Computed values

MACE-MPA-0 (machine-learned potential) gives rhombohedral ScAl₃O₆ (R3) a Voigt–Reuss–Hill shear modulus of 112.4 GPa, an isotropic Young's modulus in the Voigt–Reuss–Hill (VRH) scheme of 285.0 GPa, an elastic stiffness c11 of 392.9 GPa, an elastic stiffness c12 of 158.7 GPa, an elastic stiffness c13 of 107.2 GPa and an elastic stiffness c33 of 325.2 GPa.
PET-OMat-S (machine-learned potential) gives Cd2SeTe (R3m) a Voigt–Reuss–Hill shear modulus of 13.78 GPa, an isotropic Young's modulus in the Voigt–Reuss–Hill (VRH) scheme of 37.04 GPa, an elastic stiffness c11 of 62.36 GPa, an elastic stiffness c12 of 29.96 GPa, an elastic stiffness c13 of 26.20 GPa and an elastic stiffness c33 of 65.76 GPa.